## orthorhombic ZrCuGa (space group Pnma, #62)
LDA results
density of states within about 0.4 eV of the Fermi energy: 0.690 states/eV per atom

## CrAl2, (001) film, thickness ≈ 12 Å, In substituted for the outermost Al
HSE06 results
density of states within about 0.2 eV of the Fermi energy: 0.361 states/eV per atom
electron spin polarization in an energy window around E_F: -11.36 %
largest single-site spin moment (m_max): 3.631 μB

## tetragonal Hf3ZrIr4Sb4 (space group P-42m, #111)
r²SCAN results
Debye temperature from elastic constants: 283.3 K

## orthorhombic PdAu4Al(010) surface (space group Amm2, #38), t_film = 8.0 Å
HSE06 results
vacuum work function: 4.76 eV

## rhombohedral Pd3AuSn6(11-20) surface (space group R-3m, #166), t_film = 6.6 Å
r²SCAN results
E_surf: 0.73 J m-2

## orthorhombic Mo2RhNi (space group Pmmm, #47), neutral Rh vacancy (VRh), 32-atom host supercell
PBEsol results
density of states within about 0.4 eV of the Fermi energy: 0.848 states/eV per atom

## RuRh2Pt (space group I4/mmm), Zn substituting for Pt, 12.5% Zn
BEEF-vdW results
density of states within about 0.4 eV of the Fermi energy: 1.257 states/eV per atom

## orthorhombic TiV5Ag8 (space group Amm2, #38)
PBEsol results
remark: doubtful
density of states within about 0.4 eV of the Fermi energy: 0.947 states/eV per atom
electron spin polarization in an energy window around E_F: 13.20 %
largest single-site spin moment (m_max): 1.773 μB